{"formula": "Al-doped polar orthorhombic HfO₂ (Pca2₁) with Al on 18.8% of cation sites and charge-compensating vacancies on 4.69% of O sites", "case": "zero stress, single Hf₂₆Al₆O₆₁ SQS, homogeneous polarization switching via Pbcm, O ions crossing the cation planes", "xc": "DFT-LDA", "remark": "the same calculation in r2SCAN+rVV10 missed its lab check; the polar phase is strongly distorted; real films switch at far lower fields", "intrinsic coercive field from the path's steepest slope (forward) [MV/cm]": 19.1, "intrinsic coercive field from the path's steepest slope (backward) [MV/cm]": 21.0}
{"formula": "La-doped polar orthorhombic Hf₀.₅Zr₀.₅O₂ (Pca2₁) with La on 6.25% of cation sites and charge-compensating vacancies on 1.56% of O sites", "case": "biaxially strained (+1%) (111) film, single Hf₁₅Zr₁₅La₂O₆₃ SQS, coherent polarization reversal by exchange of the polar and nonpolar spacer layers", "xc": "GGA-PBEsol", "remark": "the same calculation in r2SCAN+rVV10 missed its lab check; real films switch at far lower fields", "intrinsic coercive field from the path's steepest slope (forward) [MV/cm]": 9.4, "intrinsic coercive field from the path's steepest slope (backward) [MV/cm]": 4.7}
{"formula": "Ta-substituted orthorhombic Pca2_1 HfO₂ (Ta on 12.5% of cation sites) compensated by vacancies on 3.12% of cation sites", "case": "zero external stress, one special quasi-random Hf₂₇Ta₄O₆₄ cell, domain-wall-free switching with interchange of the spacer and polar layers", "xc": "GGA-PBEsol", "remark": "the same calculation in r2SCAN+rVV10 missed its lab check; real films switch at far lower fields", "intrinsic coercive field from the path's steepest slope (forward) [MV/cm]": 11.4, "intrinsic coercive field from the path's steepest slope (backward) [MV/cm]": 17.1}
{"formula": "Be-doped polar orthorhombic ZrO₂ (Pca2₁) with Be on 3.12% of cation sites and charge-compensating vacancies on 1.56% of O sites", "case": "zero external stress, one special quasi-random Zr₃₁BeO₆₃ cell, domain-wall-free switching with interchange of the spacer and polar layers", "xc": "DFT-LDA", "remark": "the same calculation in r2SCAN+rVV10 missed its lab check; real films switch at far lower fields", "intrinsic coercive field from the path's steepest slope (forward) [MV/cm]": 6.7, "intrinsic coercive field from the path's steepest slope (backward) [MV/cm]": 8.0}
{"formula": "Pca2₁ HfO₂", "case": "coherent (nucleation-free) switching through Pbcm, oxygen shifting across the cation planes, (111) film, -3% biaxial strain", "xc": "DFT-LDA", "remark": "the same calculation in r2SCAN+rVV10 missed its lab check; real films switch at far lower fields", "intrinsic coercive field from the path's steepest slope (forward) [MV/cm]": 15.8, "intrinsic coercive field from the path's steepest slope (backward) [MV/cm]": 15.9}
{"formula": "lutetium-doped wurtzite Al₀.₇₅Sc₀.₂₅N (8.33% of cation sites)", "case": "zero external stress, single Al₃₂Sc₁₂Lu₄N₄₈ SQS cell, concerted ferroelectric switching via layered hexagonal geometry", "xc": "r2SCAN+rVV10", "remark": "this method missed its lab check; real films switch at far lower fields", "intrinsic coercive field from the path's steepest slope (forward) [MV/cm]": 15.6, "intrinsic coercive field from the path's steepest slope (backward) [MV/cm]": 13.9}
{"formula": "polar orthorhombic (Pca21) Hf0.5Zr0.5O2 with Ga on 6.25% of the cation sites and compensating vacancies on 1.56% of the O sites", "case": "(111) film at 0% biaxial strain, one quasi-random Hf15Zr15Ga2O63 cell, uniform polarization reversal with the polar and spacer layers swapping roles", "xc": "r2SCAN meta-GGA", "remark": "the same calculation in r2SCAN+rVV10 missed its lab check; real films switch at far lower fields", "intrinsic coercive field from the path's steepest slope (forward) [MV/cm]": 8.8, "intrinsic coercive field from the path's steepest slope (backward) [MV/cm]": 6.3}
{"formula": "Mg/Ti co-substituted wurtzite GaN with cation-site fractions of 12.5% Mg and 12.5% Ti", "case": "zero external stress, single Ga₃₆Mg₆Ti₆N₄₈ SQS cell, concerted ferroelectric switching via layered hexagonal geometry", "xc": "r2SCAN+rVV10", "remark": "this method missed its lab check; real films switch at far lower fields", "intrinsic coercive field from the path's steepest slope (forward) [MV/cm]": 27.5, "intrinsic coercive field from the path's steepest slope (backward) [MV/cm]": 28.4}
{"formula": "Zn/Si co-substituted wurtzite AlN with cation-site fractions of 8.33% Zn and 8.33% Si", "case": "(0001) epitaxial film, biaxial strain of +1%, alloy modelled by one Al₄₀Zn₄Si₄N₄₈ SQS, spatially uniform P reversal passing through hexagonal BN-like layers", "xc": "DFT-LDA", "remark": "the same calculation in r2SCAN+rVV10 missed its lab check; real films switch at far lower fields", "intrinsic coercive field from the path's steepest slope (forward) [MV/cm]": 32.8, "intrinsic coercive field from the path's steepest slope (backward) [MV/cm]": 33.5}
{"formula": "Pca2₁ HfO₂ with La on 12.5% and W on 6.25% of the cation sites", "case": "zero external stress, one special quasi-random Hf₂₆La₄W₂O₆₄ cell, domain-wall-free switching with interchange of the spacer and polar layers", "xc": "r2SCAN+rVV10", "remark": "this method missed its lab check; another path to the same state is lower; real films switch at far lower fields", "intrinsic coercive field from the path's steepest slope (forward) [MV/cm]": 11.2, "intrinsic coercive field from the path's steepest slope (backward) [MV/cm]": 7.4}
{"formula": "B-doped polar orthorhombic Hf₀.₅Zr₀.₅O₂ (Pca2₁) with B on 12.5% of cation sites and charge-compensating vacancies on 3.12% of O sites", "case": "zero stress, single Hf₁₄Zr₁₄B₄O₆₂ SQS, homogeneous polarization switching via Pbcm, O ions crossing the cation planes", "xc": "r2SCAN+rVV10", "remark": "this method missed its lab check; real films switch at far lower fields", "intrinsic coercive field from the path's steepest slope (forward) [MV/cm]": 40.0, "intrinsic coercive field from the path's steepest slope (backward) [MV/cm]": 44.4}
{"formula": "Ti-substituted Pca2₁ Hf₀.₅Zr₀.₅O₂, 6.25% of cation sites", "case": "biaxially strained (+1%) (111) film, single Hf₁₅Zr₁₅Ti₂O₆₄ SQS, coherent polarization reversal by exchange of the polar and nonpolar spacer layers", "xc": "r2SCAN+rVV10", "remark": "this method missed its lab check; another path to the same state is lower; real films switch at far lower fields", "intrinsic coercive field from the path's steepest slope (forward) [MV/cm]": 11.6, "intrinsic coercive field from the path's steepest slope (backward) [MV/cm]": 11.8}
{"formula": "lutetium-doped wurtzite Al₀.₈₃Sc₀.₁₇N (8.33% of cation sites)", "case": "zero external stress, single Al₃₆Sc₈Lu₄N₄₈ SQS cell, concerted ferroelectric switching via layered hexagonal geometry", "xc": "r2SCAN+rVV10", "remark": "this method missed its lab check; real films switch at far lower fields", "intrinsic coercive field from the path's steepest slope (forward) [MV/cm]": 19.0, "intrinsic coercive field from the path's steepest slope (backward) [MV/cm]": 18.6}
{"formula": "scandium-doped wurtzite GaN (50% of cation sites)", "case": "(0001) epitaxial film, biaxial strain of -2%, alloy modelled by one Ga₂₄Sc₂₄N₄₈ SQS, spatially uniform P reversal passing through hexagonal BN-like layers", "xc": "GGA-PBEsol", "remark": "the same calculation in r2SCAN+rVV10 missed its lab check; real films switch at far lower fields", "intrinsic coercive field from the path's steepest slope (forward) [MV/cm]": 21.2, "intrinsic coercive field from the path's steepest slope (backward) [MV/cm]": 21.0}
{"formula": "wurtzite GaN doped with Sc (16.7% of all cation sites), with the dopants filling adjacent c-planes in sequence", "case": "Ga₄₀Sc₈N₄₈ cell relaxed to zero stress, spatially uniform P reversal passing through the layered hexagonal configuration", "xc": "r2SCAN meta-GGA", "remark": "the same calculation in r2SCAN+rVV10 missed its lab check; real films switch at far lower fields", "intrinsic coercive field from the path's steepest slope (forward) [MV/cm]": 38.1, "intrinsic coercive field from the path's steepest slope (backward) [MV/cm]": 38.2}
{"formula": "Pca2₁ HfO₂ with 6.25% Nb on cation sites and 3.12% N on anion sites", "case": "zero external stress, one special quasi-random Hf₃₀Nb₂O₆₂N₂ cell, domain-wall-free switching with interchange of the spacer and polar layers", "xc": "r2SCAN meta-GGA", "remark": "the same calculation in r2SCAN+rVV10 missed its lab check; real films switch at far lower fields", "intrinsic coercive field from the path's steepest slope (forward) [MV/cm]": 19.4, "intrinsic coercive field from the path's steepest slope (backward) [MV/cm]": 17.0}
{"formula": "defective WZ Al₀.₈₃Sc₀.₁₇N ([V_cation] = 2.08% of cation sites, [V_N] = 2.08% of N sites, mutually compensating)", "case": "zero external stress, single Al₃₉Sc₈N₄₇ SQS cell, concerted ferroelectric switching via layered hexagonal geometry", "xc": "r2SCAN+rVV10", "remark": "this method missed its lab check; real films switch at far lower fields", "intrinsic coercive field from the path's steepest slope (forward) [MV/cm]": 15.9, "intrinsic coercive field from the path's steepest slope (backward) [MV/cm]": 18.1}
{"formula": "Fe-doped polar orthorhombic ZrO₂ (Pca2₁) with Fe on 18.8% of cation sites and charge-compensating vacancies on 4.69% of O sites", "case": "unstressed, one Zr₂₆Fe₆O₆₁ SQS, uniform polarization inversion, polar → tetragonal → reversed polar", "xc": "r2SCAN meta-GGA", "remark": "the same calculation in r2SCAN+rVV10 missed its lab check; includes an atom's hop to another site; probably an upper bound; an electronic state is unsure; real films switch at far lower fields", "intrinsic coercive field from the path's steepest slope (forward) [MV/cm]": 9.4, "intrinsic coercive field from the path's steepest slope (backward) [MV/cm]": 16.1}
{"formula": "Ce-substituted Pca2₁ ZrO₂, 6.25% of cation sites", "case": "ε = -3% (biaxial), (001) film, Zr₃₀Ce₂O₆₄ SQS supercell, uniform P reversal, oxygen moving across the cation planes via a Pbcm structure", "xc": "r2SCAN+rVV10", "remark": "this method missed its lab check; real films switch at far lower fields", "intrinsic coercive field from the path's steepest slope (forward) [MV/cm]": 14.4, "intrinsic coercive field from the path's steepest slope (backward) [MV/cm]": 14.3}
{"formula": "polar orthorhombic (Pca21) ZrO2 with Te on 3.12% of the cation sites", "case": "stress-free, one quasi-random Zr31TeO64 cell, uniform polarization reversal through the tetragonal structure", "xc": "GGA-PBEsol", "remark": "the same calculation in r2SCAN+rVV10 missed its lab check; real films switch at far lower fields", "intrinsic coercive field from the path's steepest slope (forward) [MV/cm]": 13.1, "intrinsic coercive field from the path's steepest slope (backward) [MV/cm]": 13.0}
{"formula": "Ge-substituted Pca2₁ ZrO₂, 6.25% of cation sites", "case": "ε = 0% (biaxial), (001) film, Zr₃₀Ge₂O₆₄ SQS supercell, uniform P reversal, oxygen moving across the cation planes via a Pbcm structure", "xc": "r2SCAN+rVV10", "remark": "this method missed its lab check; real films switch at far lower fields", "intrinsic coercive field from the path's steepest slope (forward) [MV/cm]": 17.3, "intrinsic coercive field from the path's steepest slope (backward) [MV/cm]": 17.3}
{"formula": "Pca2₁ ZrO₂", "case": "biaxial strain +3% in the (001) film plane, domain-wall-free switching along the path that swaps polar and spacer layers", "xc": "r2SCAN+rVV10", "remark": "this method missed its lab check; the path passes a structure below both polar states; real films switch at far lower fields", "intrinsic coercive field from the path's steepest slope (forward) [MV/cm]": 28.9, "intrinsic coercive field from the path's steepest slope (backward) [MV/cm]": 28.2}
{"formula": "Ba-doped polar orthorhombic ZrO₂ (Pca2₁) with Ba on 3.12% of cation sites and charge-compensating vacancies on 1.56% of O sites", "case": "biaxially strained (-1%) (111) film, single Zr₃₁BaO₆₃ SQS, coherent polarization reversal by exchange of the polar and nonpolar spacer layers", "xc": "r2SCAN+rVV10", "remark": "this method missed its lab check; real films switch at far lower fields", "intrinsic coercive field from the path's steepest slope (forward) [MV/cm]": 9.3, "intrinsic coercive field from the path's steepest slope (backward) [MV/cm]": 5.4}
{"formula": "lanthanum-doped wurtzite GaN (8.33% of cation sites)", "case": "(0001) epitaxial film, biaxial strain of +3%, alloy modelled by one Ga₄₄La₄N₄₈ SQS, spatially uniform P reversal passing through hexagonal BN-like layers", "xc": "r2SCAN meta-GGA", "remark": "the same calculation in r2SCAN+rVV10 missed its lab check; real films switch at far lower fields", "intrinsic coercive field from the path's steepest slope (forward) [MV/cm]": 32.7, "intrinsic coercive field from the path's steepest slope (backward) [MV/cm]": 32.6}
{"formula": "wurtzite AlN with Mg on 8.33% of the cation sites and Zr on 8.33% of the cation sites", "case": "stress-free, one quasi-random Al40Mg4Zr4N48 cell, uniform polarization reversal through the layered hexagonal structure", "xc": "r2SCAN+rVV10", "remark": "this method missed its lab check; real films switch at far lower fields", "intrinsic coercive field from the path's steepest slope (forward) [MV/cm]": 21.6, "intrinsic coercive field from the path's steepest slope (backward) [MV/cm]": 20.8}
{"formula": "polar orthorhombic (Pca21) HfO2 with Ce on 12.5% of the cation sites, with the dopants filling adjacent cation planes in turn, normal to the polar phase's b axis", "case": "stress-free, Hf28Ce4O64 cell, uniform polarization reversal through the tetragonal structure", "xc": "r2SCAN+rVV10", "remark": "this method missed its lab check; real films switch at far lower fields", "intrinsic coercive field from the path's steepest slope (forward) [MV/cm]": 14.3, "intrinsic coercive field from the path's steepest slope (backward) [MV/cm]": 14.3}
{"formula": "Ti-substituted Pca2₁ Hf₀.₅Zr₀.₅O₂, 12.5% of cation sites", "case": "unstressed, one Hf₁₄Zr₁₄Ti₄O₆₄ SQS, uniform polarization inversion, polar → tetragonal → reversed polar", "xc": "DFT-LDA", "remark": "the same calculation in r2SCAN+rVV10 missed its lab check; the tetragonal structure is distorted; real films switch at far lower fields", "intrinsic coercive field from the path's steepest slope (forward) [MV/cm]": 10.1, "intrinsic coercive field from the path's steepest slope (backward) [MV/cm]": 14.7}
{"formula": "wurtzite AlN with Mg on 25% of the cation sites and Ta on 12.5% of the cation sites", "case": "stress-free, one quasi-random Al30Mg12Ta6N48 cell, uniform polarization reversal through the layered hexagonal structure", "xc": "GGA-PBEsol", "remark": "the same calculation in r2SCAN+rVV10 missed its lab check; real films switch at far lower fields", "intrinsic coercive field from the path's steepest slope (forward) [MV/cm]": 10.4, "intrinsic coercive field from the path's steepest slope (backward) [MV/cm]": 9.3}
{"formula": "polar orthorhombic (Pca21) ZrO2 with Sc on 6.25% of the cation sites and compensating vacancies on 1.56% of the O sites", "case": "(111) film at +2% biaxial strain, one quasi-random Zr30Sc2O63 cell, uniform polarization reversal with oxygen crossing the cation planes, through Pbcm", "xc": "r2SCAN meta-GGA", "remark": "the same calculation in r2SCAN+rVV10 missed its lab check; real films switch at far lower fields", "intrinsic coercive field from the path's steepest slope (forward) [MV/cm]": 15.8, "intrinsic coercive field from the path's steepest slope (backward) [MV/cm]": 15.9}
{"formula": "Pca2₁ HfO₂ with 3.12% La on cation sites and 1.56% F on anion sites", "case": "zero stress, single Hf₃₁LaO₆₃F SQS, homogeneous polarization switching via Pbcm, O ions crossing the cation planes", "xc": "DFT-LDA", "remark": "the same calculation in r2SCAN+rVV10 missed its lab check; real films switch at far lower fields", "intrinsic coercive field from the path's steepest slope (forward) [MV/cm]": 17.7, "intrinsic coercive field from the path's steepest slope (backward) [MV/cm]": 17.7}
{"formula": "Te-substituted Pca2₁ Hf₀.₅Zr₀.₅O₂, 3.12% of cation sites", "case": "zero stress, single Zr₁₆Hf₁₅TeO₆₄ SQS, homogeneous polarization switching via Pbcm, O ions crossing the cation planes", "xc": "DFT-LDA", "remark": "the same calculation in r2SCAN+rVV10 missed its lab check; real films switch at far lower fields", "intrinsic coercive field from the path's steepest slope (forward) [MV/cm]": 17.0, "intrinsic coercive field from the path's steepest slope (backward) [MV/cm]": 16.5}
{"formula": "polar orthorhombic (Pca21) Hf0.5Zr0.5O2 with Y on 6.25% of the cation sites and compensating vacancies on 1.56% of the O sites", "case": "(001) film at +1% biaxial strain, one quasi-random Hf15Zr15Y2O63 cell, uniform polarization reversal with the polar and spacer layers swapping roles", "xc": "r2SCAN+rVV10", "remark": "this method missed its lab check; real films switch at far lower fields", "intrinsic coercive field from the path's steepest slope (forward) [MV/cm]": 15.5, "intrinsic coercive field from the path's steepest slope (backward) [MV/cm]": 20.7}